DFT results

| formula | space group | case | method | result | experimental value |
|---|---|---|---|---|---|
| antiperovskite Eu<sub>3</sub>PbO | - | - | DFT (r2SCAN) | magnetic moment 4.20 μ_B/atom | - |
| calcium palladium germanide CaPd<sub>2</sub>Ge<sub>2</sub> | #139 | - | DFT (r2SCAN) | shear modulus 32 GPa; Young's modulus 86 GPa | - |
| Cu<sub>2</sub>HgSiTe<sub>2</sub>Se<sub>2</sub> | #1 | - | DFT (r2SCAN) | shear modulus 23 GPa; Young's modulus 62 GPa | - |
| lanthanum iridium germanide La<sub>3</sub>Ir<sub>4</sub>Ge<sub>4</sub> | #71 | - | r²SCAN+rVV10 | calculated density 10.96 g/cm³; decomposition energy (negative if stable) -17 meV atom⁻¹; E<sub>coh</sub> 6.31 eV atom⁻¹; D(E<sub>F</sub>) 0.46 per eV per atom | - |
| potassium gadolinium copper selenide KGd<sub>2</sub>CuSe<sub>4</sub> | #63 | - | r²SCAN+rVV10 | magnetic moment 0.00 μ_B/atom | - |
| silver zinc indium sulfide AgZn<sub>2</sub>InS<sub>4</sub> | #121 | (110) face | DFT-LDA | surface formation energy 0.58 J m⁻² | - |
| zinc-blende ZnSe | - | - | QSGW with the vertex | vertex-corrected QSGW band gap 2.90 eV; minimum vertical gap E<sub>g</sub>,dir at the vertex-corrected QSGW level 2.90 eV | band gap = 2.67 eV (cubic, 300 K), band gap = 2.6 eV (0 K) |
| zirconium vanadium antimonide Zr<sub>2</sub>V<sub>6</sub>Sb<sub>9</sub> | #129 | - | DFT (PBEsol) | volume per atom 19.4 Å³/atom | - |
| Ho<sub>3</sub>P<sub>2</sub>Se | #164 | - | DFT (r2SCAN) | bulk elastic modulus 91 GPa | - |
| InAsTe<sub>3</sub> | #160 | - | r²SCAN+rVV10 | ΔE<sub>f</sub> -0.15 eV atom⁻¹ | - |
| intermetallic MnCo<sub>5</sub>Al<sub>4</sub> | #123 | - | DFT (r2SCAN) | volume per atom 11.4 Å³/atom | - |
| BeGeAs2 | I-42d | - | r²SCAN+rVV10 | bulk elastic modulus 79 GPa | - |